Computed values

With mBEEF, we obtain for the (101) surface of Ca4PdAg in P4/mcc (9.5 Å film) a N(E) within ~0.2 eV of E<sub>F</sub> of 0.667 states/eV per atom. Calculations on the (11-20) facet of Au<sub>3</sub>Zn in No. 187 (4.4 Å film) with HSEsol yield a N(E) within ~0.2 eV of E<sub>F</sub> of 0.292 states/eV per atom. Calculations on the (010) facet of TiNiCu<sub>2</sub> in No. 11 (3.8 Å film) with HSE06 yield a N(E) within ~0.2 eV of E<sub>F</sub> of 0.421 states/eV per atom. With vdW-DF-C09, we obtain for a (010) film of IrNiO4 (about 12 Å thick ({110} on the underlying tetragonal axes), with S for the outermost O) a N(E) within ~0.2 eV of E<sub>F</sub> of 0.709 states/eV per atom, a spin polarisation near the Fermi level of -9.31 % and a maximum local spin moment of 0.783 Bohr magnetons. Calculations on Mn<sub>3</sub>Zn<sub>2</sub>Ga<sub>2</sub> in No. 12 with LDA yield a N(E) within ~0.2 eV of E<sub>F</sub> of 0.643 states/eV per atom, a spin polarisation near the Fermi level of -38.01 % and a maximum local spin moment of 3.028 Bohr magnetons. With r2SCAN, we obtain for the (110) surface of SrSb2 in P21/m (9.5 Å film) a N(E) within ~0.2 eV of E<sub>F</sub> of 0.455 states/eV per atom. Calculations on the (311) facet of fcc silver (4.9 Å film) with HSE06 (remark: doubtful: differences from other cells or methods may come from unequal k-meshes, smearings or other settings) yield a N(E) within ~0.2 eV of E<sub>F</sub> of 0.225 states/eV per atom. Calculations on the (100) facet of Fe<sub>7</sub>Ir in No. 139 (4.0 Å film) with PBEsol+SOC yield a N(E) within ~0.2 eV of E<sub>F</sub> of 1.301 states/eV per atom, a maximum local spin moment of 2.815 Bohr magnetons and a max. abs. orbital moment on a single atom of 0.075 Bohr magnetons. Calculations on the (100) surface of Ba5O4 in I4/m (8.7 Å film) with PBEsol yield a N(E) within ~0.2 eV of E<sub>F</sub> of 0.463 states/eV per atom. With r2SCAN, we obtain for the (110) surface of Au3Sn2Bi2 in C2/m (4.0 Å film) (remark: doubtful) a N(E) within ~0.2 eV of E<sub>F</sub> of 0.398 states/eV per atom. With BLYP, we obtain for the (10-11) facet of LaV<sub>6</sub>Sn<sub>6</sub> in No. 191 (12.7 Å film) a N(E) within ~0.2 eV of E<sub>F</sub> of 0.692 states/eV per atom. With optB88-vdW, we obtain for FePt<sub>5</sub>Zn<sub>4</sub> in No. 123 a N(E) within ~0.2 eV of E<sub>F</sub> of 0.370 states/eV per atom, a spin polarisation near the Fermi level of -35.01 % and a maximum local spin moment of 2.999 Bohr magnetons.